When diffusion of the Al vacancy along the coincidence interface of NiAl(110) with two sheets of graphene (coincidence lattice of 9:20 surface meshes, azimuthal rotation 30°, graphene strained by 0.8% and -1.2%) is calculated with rev-vdW-DF2 (remark: the same calculation in r2SCAN missed its lab check; an idealized interface), the E_segr vs the same defect in bulk NiAl (<0 = bound) is 0.16 eV.

We ran DFT (PBEsol) on diffusion of the pair of substitutional S and a vacancy on Ni sites along the Σ5 (310)[001] symmetric tilt grain boundary in CsCl-type NiAl (remark: not checked against measurements) and found that its E_segr vs the same defect in bulk NiAl (<0 = bound) is -2.15 eV.

When diffusion of the Al vacancy along the metastable form of the coincidence interface of NiAl(110) with N-terminated wurtzite AlN(000-1) (surface cell ratio 8:11, misorientation 12.4°, ε1 = 3.7% and ε2 = -2.7% in AlN) is calculated with RPBE (remark: the same calculation in r2SCAN missed its lab check; an idealized interface; the clean interface may be only metastable), the E_segr vs the same defect in bulk NiAl (<0 = bound) is -1.45 eV.

We ran r2SCAN meta-GGA on diffusion of the Ni vacancy along the coincidence interface of NiAl(110) with Ta-terminated WC-type TaN(0001) (surface cell ratio 13:20, misorientation 16.1°, ε1 = 1.5% and ε2 = -0.6% in TaN) (remark: this method missed its lab check; an idealized interface; may depend on the cell's width) and found that its E_segr vs the same defect in bulk NiAl (<0 = bound) is -0.49 eV.

When diffusion of the Ni self-interstitial along the coincidence interface of NiAl(110) with bcc Ta(110) (2:3 surface unit cells, twist angle 0°, in-plane strain in Ta of 0.1% and 0.1%) is calculated with RPBE (remark: the same calculation in r2SCAN missed its lab check; an idealized interface), the E_segr vs the same defect in bulk NiAl (<0 = bound) is -2.90 eV.

When diffusion of the Al vacancy along the coincidence interface of NiAl(110) with Si-terminated 3C-SiC(111) (surface cell ratio 10:14, misorientation 10.9°, ε1 = 1.4% and ε2 = -0.6% in SiC) is calculated with RPBE (remark: the same calculation in r2SCAN missed its lab check; an idealized interface), the E_segr vs the same defect in bulk NiAl (<0 = bound) is -0.44 eV.

We ran r2SCAN meta-GGA on diffusion of the Ni vacancy along the coincidence interface of NiAl(110) with Ru(0001) (8:15 surface unit cells, twist angle 30°, in-plane strain in Ru of -0.2% and -2.2%) (remark: this method missed its lab check; an idealized interface) and found that its E_segr vs the same defect in bulk NiAl (<0 = bound) is -0.42 eV.